Computed values

V2NiRu7Si6 (Fmm2) / GGA-PBEsol / average nearest-neighbor distance around Ni (CN = 14): 2.687 Å
monoclinic W-Co-Cu-Ni compound W2Co3Cu2Ni (C2, monoclinic) / r²SCAN / average nearest-neighbor distance around Ni (CN = 14): 2.664 Å / average nearest-neighbor distance around Cu (CN = 14): 2.663 Å